rVV10 run on tetragonal Ag2Gd (I4/mmm) finished: site-resolved spin magnetic moment of Gd = 6.98 μ_B